DFT results

water attack on the Si-O bond of Si(CF3)(OH)2-OSiH3 that cleaves it with H3PO4 assistance, in aqueous solution (cluster model of a low-k dielectric or silane monolayer), associative attack at 1 molar etchant, with 3 more water molecules included explicitly by LC-ωPBE-D3(BJ)/SMD//B3LYP-D4 (remark: this method missed its lab check; the change with temperature is unreliable) → log10 of the Eyring rate constant per bond (s⁻¹) at 80 °C and 1 M etchant 3.0, log10 of the Eyring rate constant per bond (s⁻¹) at 160 °C and 1 M etchant 2.5
the aqueous cleavage of the Zr-N bond of ZrF3-NHZr(OH)3 (a cluster model of the oxidised surface of a nitride of Zr) by HF2⁻, 3 further explicit waters, etchant at 1 mol/L, a path on which the metal first binds the new group by PBE0-D3(BJ)/SMD//B3LYP-D4 (remark: this method missed its lab check; the change with temperature is unreliable; the metal has fewer neighbors than in many solids, so may react far more easily than its film; the metal may hold too few waters; ωB97M-V's barriers on metals are below measured ones; forms with a further bridge, which can be much lower, were left out) → log10 of the Eyring rate constant per bond (s⁻¹) at 80 °C and 1 M etchant 3.5
aqueous-phase Si–N bond scission by F⁻/NH4⁺ in the SiN_x model cluster Si(NH2)2(OH)-N(SiH3)2, 3 extra explicit H2O, [preassociated etchant] = 1 M, associative mechanism by LC-ωPBE-D3(BJ)/SMD//B3LYP-D4 (remark: this method missed its lab check; the change with temperature is unreliable; probably overstates the barrier, as another protonated group would leave first; ωB97M-V's Si-N barriers are far below those from measured etch rates) → log10 of the Eyring rate constant per bond (s⁻¹) at 80 °C and 1 M preassociated etchant 2.4
reaction of H3PO4 with Si(OH)3–OSiH3 (model compound for SiO2) that cleaves the Si–O linkage in aqueous solution, associative attack at 1 molar etchant, with 4 more water molecules included explicitly by ωB97M-V/C-PCM//B3LYP-D4 (remark: this method missed its lab check; the change with temperature is unreliable) → log10 of the Eyring rate constant per bond (s⁻¹) at 80 °C and 1 M etchant -0.2, log10 of the Eyring rate constant per bond (s⁻¹) at 160 °C and 1 M etchant 0.1